Simulation summary

the aqueous oxidation of the Ge-Ge bond of Ge(GeH3)(OH)2-GeH3 (a cluster model of germanium) by Cl2, 3 further explicit waters, etchant at 1 mol/L, one-step oxidation; ωB97M-V/C-PCM//B3LYP-D4 (remark: this method missed its lab check; ωB97M-V's barriers for Ge and SiGe are far above those from measured etch rates); free energy of activation ΔG$_{act}$ (25 °C, max. rise from reactants or any prior minimum) 94.7 kJ mol⁻¹; log10 of the pseudo-first-order Eyring rate constant per bond in s⁻¹ at 25 °C and 1 mol/L etchant -3.8
Al$_{2}$Cu (I4/mcm), native copper interstitial (Cu$_{i}$); r2SCAN (remark: this method missed its lab check on diffusion in compounds); migration barrier in the basal plane 1.35 eV; basal-plane diffusion activation energy Q, E$_{f}$ + E$_{m}$, stoichiometric composition at 300 °C 2.57 eV; migration energy along the c axis 0.72 eV; E$_{a}$ of diffusion along [001], formation energy included, stoichiometric material at 300 °C 1.95 eV